Computed values

CuPdAu$_7$ (#163); EAM (force field); aggregate shear-wave velocity V$_S$: 1.365 km/s; Θ$_D$ (elastic): 182.0 K
Fe$_7$Al (#225); OFR2; magnetic moment: 2.16 Bohr magnetons per atom
P2S7 (P-1); PET-OMAD-S+D3(BJ) (machine-learned potential); volume: 20.3 Å^3/atom
La$_3$NiO (#221); DFT (r2SCAN); formation energy: -1.11 eV/atom
Mn3Se4 (Fd-3m); MS2; magnetic moment: 0.43 Bohr magnetons per atom
ZrSnPtS$_6$ (#156), -0.5% biaxial strain in the (0001) plane; rev-vdW-DF2; electron effective mass m*: 0.53 m_0
Pt8Cu3AgGa4 (Immm); DFT-PBEsol; electronic density of states near the Fermi level (within about 0.4 eV): 0.264 states/eV per atom
VNi (#129); PBEsol+DMFT; largest long-lived d-shell local moment in the paramagnetic state: 0.242 Bohr magnetons; largest instantaneous d-shell magnetic moment: 1.907 Bohr magnetons; mass enhancement factor: 1.337